{"formula": "amorphous InGaZnO4 with a low mass density of 5.53 g cm⁻³", "case": "In atom (with a share of the trapped electrons; neighbours O at 2.09, 2.12, 2.14 and 2.23 Å; nearest metal In at 2.77 Å; 5.63 Å from the defect) at interstitial H (charge -1; as a hydroxyl; nearest metals Zn at 2.4 Å, Zn at 2.4 Å, Ga at 2.5 Å, In at 2.9 Å and Ga at 2.9 Å)", "xc": "HSE06 ΔSCF on r2SCAN geometries", "remark": "not checked against measurements; a learned potential made the glass; metals trap two of the electrons, and in HSE06 such forms are almost never as stable as charge +1; includes a lasting rearrangement of the glass; without the cell's charged background, about 0.2 eV higher per unit of positive charge", "In 3d binding energy relative to the average for indium in the defect-free film [eV]": -0.26}
{"formula": "amorphous SiO2 with 4.1 OH/nm²", "case": "reaction Ru(C6H6)(chd) → Ru(C6H6)* + chd (Ru(C6H6)(chd) = (benzene)(1,3-cyclohexadiene)ruthenium) at a full inhibitor layer of bis(dimethylamino)dimethylsilane (bound by SiMe2(NMe2)2 + H* → SiC4H12N* + C2H7N; 2.1 per nm²), less one molecule per cell,, 1.45 nm² supercell, gas pressure 10 Pa", "xc": "transition-state theory on rev-vdW-DF2//r2SCAN+rVV10", "remark": "not checked against measurements; from a constrained structure, not a true saddle; one patch of a glass that a learned potential made; the constraint may raise the top; the reference layer relaxed to a lower form; the slab has a lower form; the true top may be higher; with estimated vibrations", "log10 k_fwd (k_fwd in s⁻¹, adsorbed reactant) at 250 °C": -22.1}
{"formula": "4H-SiC (P63mc) with P on 2.78% of the Si sites (1.3×10²¹ cm⁻³)", "case": "periodic array of neutral dopants, site beside 4 C (quasi-cubic), at the undoped r2SCAN lattice, site symmetry 3m, no spin-orbit coupling", "xc": "TASK on r2SCAN geometries", "remark": "not checked against measurements; another form is close in energy, and other methods may prefer it", "doping-induced valence band edge shift (aligned at the host cores) [eV]": -0.042, "VBM spectral weight [%]": 98, "P character of the VBM [%]": 0.6, "shift of the conduction band minimum on doping, referenced to the host atomic cores [eV]": -0.088, "retained spectral weight at the conduction band minimum (CBM) [%]": 99, "P-projected weight of the conduction-band edge [%]": 5.0}
{"formula": "H2 on the (111) surface of molybdenum", "xc": "RPBE//rev-vdW-DF2", "remark": "the same calculation in rev-vdW-DF2 missed its lab check", "adsorption energy (negative values indicate binding) [eV]": -0.03}
{"formula": "W (110), bare", "case": "reaction Hf(NMe2)4 → Hf(NMe2)3* + NMe2* (Hf(NMe2)4 = tetrakis(dimethylamido)hafnium) at a full inhibitor layer of benzenethiol (bound by PhSH → C6H5* + S* + ½ H2; 2.0 per nm²), 1.48 nm² supercell, gas pressure 10 Pa", "xc": "transition-state theory on optB88-vdW//r2SCAN+rVV10", "remark": "not checked against measurements; the inhibitors move aside, over an unknown barrier; the product can fall back, so it assumes a further step that takes 1 s; with estimated vibrations", "common logarithm of the net per-site reaction rate in s⁻¹ at 150 °C, competition from other reactions ignored": -11.5, "common logarithm of the net per-site reaction rate in s⁻¹ at 250 °C, competition from other reactions ignored": -11.4, "common logarithm of the net per-site reaction rate in s⁻¹ at 350 °C, competition from other reactions ignored": -12.7}
{"formula": "β-Si3N4(0001) with 6.0 NH2 and 6.0 NH per nm²", "case": "Hf atom (bonded to 4 Cl, and to N of the surface) of intact adsorbed HfCl4, coverage 0.67 per nm²", "xc": "r2SCAN ΔSCF on r2SCAN+rVV10 geometries", "remark": "not checked against measurements; less sure, as electrons probably drifted into a level that the hole pulls down; less sure for a transition metal in a compound", "EB(Hf 4f7/2) − EB(Hf 4f7/2 of Hf bonded to 4 Cl in gas-phase HfCl4) [eV]": -2.64, "Hf 4f7/2 BE shift due to final-state effects, referenced to Hf with 4 bonded Cl neighbors in HfCl4 vapor [eV]": -1.17}
{"formula": "chlorine-modified amorphous HfO2 (bare starting surface, 2.5 substitutions/nm², each replacing one O with 2 Cl)", "case": "reaction O(surface) + 2 HCl(g) → 2 Cl(surface) + H2O(g), 1.20 nm² supercell", "xc": "r2SCAN+rVV10", "remark": "not checked against measurements; a rebuilt layer, which a real surface needn't reach; one patch of a glass that a learned potential made", "mean differential reaction energy over the range from zero to this coverage [eV]": -2.06, "avg. reaction energy, initial coverage 0.8 nm⁻², final coverage as stated [eV]": -1.66}
{"formula": "SiH2I2 adsorbed on Si(100)-(2×1), with one Cl on each dimer atom", "case": "coverage 0.85 per nm², intact", "xc": "RPBE-D3//r2SCAN+rVV10", "remark": "not checked against measurements; at best metastable, as a reacted form is lower in r2SCAN+rVV10", "E_ads (negative for stable adsorption) [eV]": -0.31}
{"formula": "Ti2N (dititanium nitride)", "sg": "P42/mnm, no. 136", "case": "O trapped at a vacancy of N, oxygen absorbed from gaseous O2 at a site bordered by 6 Ti, counting the cost of creating the vacancy by moving one N to its elemental phase", "xc": "r2SCAN+rVV10 on rescaled r2SCAN geometries", "remark": "not checked against measurements", "solution energy without ZPE correction [eV]": -1.48, "E_sol incl. r2SCAN ZPE [eV]": -1.44}
{"formula": "bare α-Al2O3(0001)", "case": "surface O atom (bonded to H and 3 Al; 0.1 Å below the adsorbate-free surface's top heavy atom) beside reacted H2Se (split into HSe (on Al) and H (on O)), coverage 0.73 per nm²", "xc": "r2SCAN+rVV10", "remark": "other products may be lower", "length of the O–H bond [Å]": 0.97, "smallest bonded O–Al distance [Å]": 1.89, "largest bonded O–Al distance [Å]": 2.07}
{"formula": "dissociation of adsorbed NH into adsorbed H and N on NH-covered Ru(0001) (precoverage 9.8 nm⁻²)", "case": "supercell area of 1.02 nm²", "xc": "rev-vdW-DF2", "remark": "not checked against measurements", "reaction energy relative to isolated adsorbed species, without coadsorbate interactions [eV]": 0.37}
{"formula": "zinc-blende GeSi", "case": "W interstitial defect, ordered structure, neutral charge state, defect concentration 1×10²⁰ cm⁻³", "xc": "HSE06 (partly with r2SCAN force constants) + T-matrix and Boltzmann transport", "remark": "the same calculation in r2SCAN missed its lab check; from a small supercell, whose images affect the defect strongly; the real, disordered material conducts heat much less well", "phonon thermal conductivity at room temperature including only the defect's force-constant perturbation and not its mass [W m-1 K-1]": 58.1}
{"formula": "Br2 adsorbed on the hydroxylated monoclinic ZrO2 (-111) surface (4.5 bridging OH/nm²)", "case": "intact molecule, surface coverage 0.75 nm^-2", "xc": "r2SCAN+rVV10", "remark": "not checked against measurements; a bond of the surface opens", "E_ads (negative for stable adsorption) [eV]": -0.87}
{"formula": "4H-SiC", "sg": "P63mc", "case": "interstitial N, 4H polytype, charge +2, spin 1/2, about Cs symmetry, nucleus: Si with 3 C at 1.83 to 1.86 Å and 1 N at 1.84 Å, 1.84 Å from the atom with the most spin, mean of 2 alike", "xc": "DD-PBE0 on HSE06 geometries", "Voronoi atomic spin population ρ [electrons]": 0.000}
{"formula": "the gas-phase silylation Si(OCH3)4 + Si2H6 → CH3OSi(OCH3)(SiH3)OCH3 + SiH3OCH3", "xc": "ωB97M-V//ωB97X-D3(BJ)", "remark": "not checked against measurements", "298 K activation enthalpy for the singlet channel measured from the separated-reactant asymptote [kJ mol⁻¹]": 175.0}
{"formula": "thermal ALD of Al3Ti on Al-terminated Al3Ti(110) from TiBr4, then Al(C2H5)3", "case": "doses: 10 Pa for 2 s then 100 Pa for 10 s, with 5 s purges", "xc": "a mean-field microkinetic model on r2SCAN+rVV10//rev-vdW-DF2 (worse than guessing on published processes)", "remark": "this model missed its lab check; saturation is unsure, as dense layers rebuild the surface; etching, with solid TiC favoured; that may be false, as this functional puts deposition too far uphill; the amount may depend on the film's assumed reach", "net Al loading per cycle at T = 300 °C [atoms/nm²]": -7.4, "net Ti loading per cycle at T = 300 °C [atoms/nm²]": -2.5}
{"formula": "Pca2_1 Hf0.5Zr0.5O2 (001) slab in vacuum (6 cation layers)", "case": "polar axis c, Hf and Zr in alternate planes, at -1.5% biaxial strain, with 1 × (OH⁻ added on the positive face and H⁺ added on the negative face) per 26 Å² cell", "xc": "HSE06 on r2SCAN+rVV10 geometries", "remark": "not checked against measurements; rough, as the bare film leaves this phase", "reaction energy ΔE per +/− charge pair deposited on the surfaces of the adsorbate-free slab, with H2O as reactant (negative if downhill) [eV]": -0.110}
{"formula": "α-aluminium fluoride", "case": "F-site O", "xc": "HSE06", "remark": "not checked against measurements", "PL FWHM (300 K, electron capture, initial charge 0) [eV]": 0.96}
{"formula": "NiAl (nickel monoaluminide)", "sg": "Pm-3m, no. 221", "case": "Ti on Ni's site at the antiphase boundary on (112), 1/2[11-1] translation across the fault plane", "xc": "PBEsol on r2SCAN geometries", "remark": "not checked against measurements; may be too low, as whole planes slid; this method finds another magnetic state", "E_seg at the site nearest the fault plane, negative for binding [eV]": -1.163}
{"formula": "MoP (molybdenum phosphide)", "sg": "P-6m2, no. 187", "case": "free-standing 1.12 nm thick (10-10) film, 8-atomic-layer slab with inequivalent surfaces, ordered F overlayer adsorbed on the P-terminated top at a coverage of 9.7 atoms nm⁻², current in the [1-210] direction at 300 K", "xc": "RPBE on rescaled r2SCAN geometries", "remark": "not checked against measurements", "ballistic conductance per unit width for a Fermi level shift of -0.2 eV [G₀/nm]": 8.65, "ballistic conductance per unit width for a Fermi level shift of -0.1 eV [G₀/nm]": 8.12, "ballistic conductance per unit width for a Fermi level shift of +0.1 eV [G₀/nm]": 8.07, "ballistic conductance per unit width for a Fermi level shift of +0.2 eV [G₀/nm]": 8.17}
{"formula": "gas-phase reaction AlMe2(NEtMe) → AlMe(NEtMe) + Me", "xc": "PBE0-D3(BJ)", "Al-C bond length to the leaving ligand in the reactant [Å]": 1.956, "total Mayer-Wiberg bond order to the leaving ligand": 0.83, "relaxed bond force constant k_relaxed for the bond that dissociates [N/m]": 228, "Bader charge of the leaving ligand in the reactant [e]": -0.76, "vertical bond dissociation energy, electronic energy only [kJ mol⁻¹]": 388}
{"formula": "the gas-phase ion-pair formation e⁻ + BMe2(OiPr) → BMe(OiPr)⁺ + CH3⁻ + e⁻", "xc": "PBE0-D3(BJ)//ωB97X-D3(BJ)", "remark": "not checked against measurements", "thermochemical reaction threshold ΔE(0 K) [eV]": 9.80}
{"formula": "an O vacancy in amorphous In-Ga-Zn oxide (In:Ga:Zn = 1:1:2)", "xc": "HSE06", "remark": "a learned potential made the glass; not checked against measurements; the RPA puts such levels lower in energy", "std. dev. over samples of the +2/0 transition energy level, most stable site for each charge [eV]": 0.15}
{"formula": "dissociation step Mo(NH3)Cl2(ad) → MoCl2(ad) + NH3(ad) on β-Mo2N(001) with mixed Mo/N termination", "xc": "harmonic transition-state theory on RPBE//rev-vdW-DF2", "log10(k1/s⁻¹), forward step, T = 200 °C": 5.1, "log10(k1/s⁻¹), forward step, T = 300 °C": 6.6, "log10(k1/s⁻¹), forward step, T = 400 °C": 7.7}
{"formula": "electron-induced ion-pair dissociation of gaseous SnH2F into F⁻ and a weakly bound SnH2⁺ complex", "xc": "ωB97M-V//ωB97X-D3(BJ)", "remark": "not checked against measurements", "thermochemical reaction threshold ΔE(0 K) [eV]": 8.25}
{"formula": "gas-phase reaction HfCpCl3 → HfCpCl2 + Cl", "xc": "CCSD(T)//PBE0-D3(BJ)", "remark": "not checked against measurements", "enthalpy of bond dissociation at 298 K [kJ mol⁻¹]": 485.9}
{"formula": "bare Cu(111)", "case": "reaction Hf(NMe2)4 → C8H23HfN4* + H* (by C-H scission; Hf(NMe2)4 = tetrakis(dimethylamido)hafnium) at a full inhibitor layer of pivalic acid (bound by tBuCOOH → C5H9O2* + ½ H2; 3.4 per nm²), less one molecule per cell,, 1.48 nm² cell, gas at 10 Pa", "xc": "transition-state theory on r2SCAN+rVV10", "remark": "not checked against measurements; assumes that the H is carried off; no path to this product was searched; the inhibitors move aside, over an unknown barrier; with estimated vibrations", "common logarithm of the net per-site reaction rate in s⁻¹ at 150 °C, competition from other reactions ignored": -5.3, "common logarithm of the net per-site reaction rate in s⁻¹ at 250 °C, competition from other reactions ignored": -3.4, "common logarithm of the net per-site reaction rate in s⁻¹ at 350 °C, competition from other reactions ignored": -3.7}
{"formula": "tetragonal polymorph of HfO2 (P42/nmc) with silicon replacing 6.25% of the host cations", "case": "-1% biaxial strain relative to the polar phase's (001) plane, lowest-energy orientation for this phase, one Hf30Si2O64 SQS cell", "xc": "PBEsol", "remark": "the same calculation in r2SCAN+rVV10 missed its lab check; the tetragonal cell is distorted, and is tetragonal only on average", "energy relative to the polar orthorhombic Pca2_1 film [meV per formula unit]": -4.9}
{"formula": "the gas-phase ion-pair formation e⁻ + BF(NH2) → BF⁺ + NH2⁻ + e⁻", "xc": "B2GP-PLYP-D3(BJ)//ωB97X-D3(BJ)", "remark": "not checked against measurements", "thermochemical reaction threshold ΔE(0 K) [eV]": 13.67}
{"formula": "single phosphorus atom on an unsupported h-BN monolayer missing one nitrogen atom", "case": "the relaxed defect's two sides differ, and one is called the upper", "xc": "transition-state theory on RPBE-D3(0) on r2SCAN+rVV10 geometries", "remark": "not checked against measurements; only between two bound sites, not for getting free; leaving the opening costs more; rough, by a factor of ten or more; no tunnelling", "log10 of the rate of crossing the barrier through the sheet in s⁻¹ (from where it lands from above, 25 °C)": -30.1, "log10 of the rate of crossing the barrier through the sheet in s⁻¹ (from where it lands from above, 400 °C)": -6.2}
{"formula": "subsurface interstitial N under the Si-terminated hexagonal MoSi2(10-11) surface", "case": "N in its lowest-energy position at depths up to 2.15 Å, 1.4 atoms nm⁻²", "xc": "rev-vdW-DF2", "height of N relative to the top atomic plane of the clean surface [Å]": -0.75, "nearest-neighbor N–Si distance [Å]": 1.81, "nearest-neighbor N–Mo distance [Å]": 2.13, "Bader charge on N [e]": -1.82}
{"formula": "bare C54-TiSi2(001)", "case": "reaction Ru(dmbd)(CO)3 → C9H9O3Ru* + H* (by C-H scission; Ru(dmbd)(CO)3 = tricarbonyl(2,3-dimethylbutadiene)ruthenium), 1.57 nm² cell, gas at 10 Pa", "xc": "transition-state theory on r2SCAN+rVV10", "remark": "this method missed its lab check on sticking probabilities; other bonds change too; the slab has a lower form", "Arrhenius activation energy of the reaction from the adsorbed state at 250 °C [eV]": 1.04, "lg(A/s⁻¹) for the forward reaction of the adsorbed reactant, T = 250 °C": 11.5, "log10 k_fwd (k_fwd in s⁻¹, adsorbed reactant) at 250 °C": 1.5, "log10 of the rate constant of the reverse reaction in s⁻¹ at 250 °C": 9.3, "log10 of the reaction probability per impingement at T = 250 °C": 0.0}